Calculated properties

When RbNa2AuO2 [Pnnm] is calculated with HSE06, the theoretical energy gap is 3.46 eV.
When monoclinic Tl2UCl5F [Cm, monoclinic] is calculated with HSE06, the theoretical energy gap is 3.37 eV.
We ran r2SCAN on monoclinic LiAgSb2Se4 [P2/m, monoclinic] and found that its theoretical energy gap is 0.13 eV.
When Al2SiO5 (Pnnm) is measured, the band gap is 9.2 eV (andalusite, 300 K, normal-incidence specular reflectance). We ran GW (G0W0@r2SCAN) on andalusite (Al2SiO5) and found that its theoretical energy gap is 8.40 eV.
When triclinic Ca6La2Mn7CrO24 [P-1, triclinic] is calculated with HSE06, the theoretical energy gap is 0.00 eV.
When tetragonal LaNiPdGa2 [P4/nmm, tetragonal] is calculated with r2SCAN, the theoretical energy gap is 0.00 eV.
We ran HSE06 on rhombohedral K8Br5Cl3 [R-3m, rhombohedral] and found that its theoretical energy gap is 5.82 eV.
When orthorhombic Au2Sn [Pnma, orthorhombic] is calculated with r2SCAN, the theoretical energy gap is 0.00 eV.
When cubic Sr3Ni4Ga4 [I-43m, cubic] is calculated with r2SCAN, the theoretical energy gap is 0.00 eV.
We ran HSE06 on triclinic Eu3NpO7 [P-1, triclinic] and found that its theoretical energy gap is 0.00 eV.
When Y3Te2Se [C2/m] is calculated with r2SCAN+rVV10, the theoretical energy gap is 0.00 eV.
When LaNiZr2N4 [Cmcm] is calculated with HSE06, the theoretical energy gap is 0.00 eV.